Calculated properties

PET-MAD-S 1.6 (machine-learned potential) gives rhombohedral Mo2GaC (R-3m) a lowest zone-centre optic mode frequency (negative when imaginary) of 88.39 cm-1.

CHGNet 0.3.0 (machine-learned potential) gives orthorhombic CoGeO3 (Cmcm) (remark: not the ground state) a lowest zone-centre optic mode frequency (negative when imaginary) of -130.5 cm-1.